Simulation summary

ordered Ge0.75Si0.25C [P-6m2, no. 187], neutral Ge self-interstitial, 32-atom cell, from the pure elements / r²SCAN+rVV10 / energy of formation 1.2 eV
In3Al3P4Sb2 [P1, no. 1], neutral P vacancy (site 2 of 4), 24-atom cell, from the pure elements / rev-vdW-DF2 (remark: doubtful: it includes the strain energy of another functional's geometry) / energy of formation 2.9 eV
La3Zn2Ga [Cmmm, no. 65], neutral La vacancy (next to 4 Ga and 4 Zn), 24-atom cell, from the pure elements / DFT-PBEsol / energy of formation 1.6 eV
HfTi3C2N2 [R-3m, no. 166], neutral Ti vacancy (next to 3 C and 3 N), 32-atom cell, from the pure elements / DFT-PBEsol / energy of formation 6.5 eV